First-principles data

H-covered Si(001)-2×1, strained by +3.0% in its plane, reaction SiCl2(g) + H* → SiHCl2* (insertion in a surface bond) at a surface Si atom, cell cross-section 2.51 nm² parallel to the surface / ωB97M-V//r²SCAN+rVV10 with a CCSD(T) cluster correction (remark: not checked against measurements) / activation barrier (from the adsorbed state): 0.77 eV / transition-state energy (relative to the separated reactants): 0.18 eV / reverse barrier: 2.15 eV / overall barrier (largest rise from any state to a later one): 0.77 eV
amorphous SiO2 with a surface OH density of 4.1 nm⁻², etch step (*O)2Si(OH)2 + H2O(g) + NH3(g) → (*O)Si(OH)3 + *OH + NH3(g) (H2O breaking the Si-O back bond, with NH3 as the proton's relay; once the site has reacted with 1 H2O), initial d(Si-O) = 1.61, 1.63, 1.63, 1.63 Å at the reacting Si, 1.63 Å bond broken, cell area 1.45 nm² / HSE06-D3(BJ)//r²SCAN+rVV10 with a ωB97M-V cluster correction (remark: r2SCAN+rVV10 missed its lab check on barriers; a higher saddle may lie on the way; one patch of a glass that a learned potential made; one site of one small amorphous model; the surface is metastable, as it has a lower form) / activation barrier (from the adsorbed state): 1.20 eV / transition-state energy (relative to the separated reactants): -0.33 eV / reverse barrier (from an intermediate): 0.51 eV / overall barrier (largest rise from any state to a later one, desorption included): 1.36 eV
a-Si3N4 surface bearing 4.3 NH2 groups and 4.3 NH groups per nm², reaction C4H7O2* + H* → C3H8 + CO2* at a full inhibitor layer of butanoic acid (bound by nPrCOOH + NH2* → C4H7O2* + NH3; 4.3 per nm²), cell footprint 1.16 nm² / optB88-vdW//r²SCAN+rVV10 (remark: r2SCAN+rVV10 missed its lab check on layers' densities and losses; its edge-sharing tetrahedra may be unusually reactive; one patch of a glass that a learned potential made; the slab has a lower form) / activation barrier: 3.51 eV / reaction energy (to the adsorbed products): 0.24 eV / reaction energy (to the separated products): 0.70 eV / desorption energy of the gaseous product: 0.46 eV
Si0.5Ge0.5(100)-(2×1), with one H on each dimer atom, reaction aniline → NHPh* + H* (by N-H scission, opening one of the surface's Si-Ge bonds), 1.22 nm² cell / r²SCAN+rVV10 (remark: this method missed its lab check on barriers; one random arrangement of the alloy) / activation barrier (from the adsorbed state): 0.90 eV / transition-state energy (relative to the separated reactants): 0.50 eV